Simulation summary

Within r²SCAN ΔSCF on r²SCAN+rVV10 geometries, a surface Al atom (bonded to 8 Al, and to N of the adsorbate; 0.1 Å above the adsorbate-free surface's top heavy atom; one of 2 alike) beside intact adsorbed NO on bare Al(111) (coverage 0.91 per nm²) (remark: its lab check passed, but had no case like this; at best metastable, as a reacted form is lower) is found to have an Al 2p3/2 binding energy (referenced to the Fermi level, calibrated to one measured line) of 72.75 eV, an Al 2p3/2 core-level shift with respect to the substrate line of 0.10 eV, an initial-state contribution to the substrate-referenced aluminum 2p3/2 binding-energy shift of -0.04 eV and a final-state contribution to the Al 2p3/2 core-level shift relative to the substrate peak of 0.14 eV.

A surface Al atom (bonded to 5 O; 2.4 Å below the adsorbate-free surface's top heavy atom) beside reacted acetylacetone (enol) (split into C5H7O2 (on Al) and H (on O)) on clean a-Al₂O₃ slab (surface coverage 0.90 nm⁻²) was studied in PBEsol ΔSCF on r²SCAN+rVV10 geometries (remark: one small patch, and a learned potential made the glass; its calibration, in a metal, may not carry over; other products may be lower), where its Al 2p3/2 BE (vs. E_vac of the adsorbate-free surface, one-point calibration to experiment) equals 79.81 eV.

Within PBEsol ΔSCF on r²SCAN+rVV10 geometries, an Al atom (bonded to 3 Cl, and to 3 O of the surface) of intact adsorbed AlCl3 on AlN(0001) with its top Al layer fully capped by OH and H₂O in a 3:1 ratio (surface coverage 1.00 nm⁻²) (remark: its lab check passed, but had no case like this; the slab has an unscreened polarization field; the surface is metastable, as it has a lower form; the slab's own field lowers the top's lines by roughly 0.55 eV against the substrate's; its calibration, in a metal, may not carry over; a bond of the surface opens) is found to have an Al 2p3/2 BE (vs. E_vac of the adsorbate-free surface, one-point calibration to experiment) of 79.02 eV.

Within r²SCAN ΔSCF on r²SCAN+rVV10 geometries, an Al atom (bonded to 3 C, and to N of the surface) of intact adsorbed AlEt3 on bare (0001) face of beta-Si₃N₄ (surface coverage 0.67 nm⁻²) (remark: its lab check passed, but had no case like this; the surface is metastable, as it has a lower form; its calibration, in a metal, may not carry over; at best metastable, as a reacted form is lower) is found to have an Al 2p3/2 BE (vs. E_vac of the adsorbate-free surface, one-point calibration to experiment) of 79.40 eV.